CdPb₆Se₇ in I4/mmm, no. 139
functional: r2SCAN
lowest zone-center optical phonon frequency (negative if imaginary): -52.64 cm⁻¹

RhMnTiHf in P4mm, no. 99
functional: r²SCAN+rVV10
remark: doubtful: it includes the strain energy of another functional's geometry
formation energy from the elements: -0.57 eV per atom

SnCd₃S₂Se₂ in Cmmm, no. 65, using the Pb₃SnS₂Se₂ cell parameters
functional: PET-MAD-S 1.6 (machine-learned potential)
remark: without LO-TO splitting
highest Γ-point phonon frequency: 166 cm⁻¹

KLaSrSSe₂ in Cmcm, no. 63
functional: PBEsol
static dielectric constant: 6.7

Zr₃CuN₄ in I4/mmm, no. 139
functional: HSE06
calculated energy gap: 0.00 eV

AuPd₂Ca₃ in P4/mmm, no. 123
functional: HSE06
formation energy from the elements: -0.75 eV per atom

AlSc₃N in Cmmm, no. 65
functional: r2SCAN
ρ: 3.380 g/cm³
mean NN distance: 2.359 Å
unit-cell edge length a: 6.241 Å
b: 12.63 Å
c lattice constant: 4.385 Å
mean bond length between the N site and its 6 nearest neighbours: 2.198 Å

chromium tetraboride (CrB₄) in Immm, no. 71, (001)-plane biaxial strain: +0.8%
functional: r2SCAN
largest B–ligand distance in the first coordination shell: 1.872 Å
out-of-plane strain normal to (001): -0.129 %

Zr2BTe in P63/mmc
functional: HSE06
lowest zone-center optical phonon frequency (negative if imaginary): 93.23 cm⁻¹

Zn₂HgMg₂Se₅ in R3m, no. 160, +3% axial strain in the [112̄0] direction
functional: PBEsol
total energy per atom referenced to zero strain: 3.477 meV/atom
uniaxial stress (tension positive): 1.461 GPa

Cd3Zn3S2Se4 in P3m1
functional: Stillinger-Weber (force field)
bulk modulus B0: 66 GPa

L12 PdAu3 in Pm-3m
functional: SCAN
V/N: 16.4 Å³/atom